Computed values

In4AlSb4As [P1] by PBE+SOC (remark: doubtful: it includes the strain energy of another functional's geometry) => energy of mixing ΔE_mix (reference states: In4AlSb5 and In4AlAs5, both in space group I-4) 6.446 meV/atom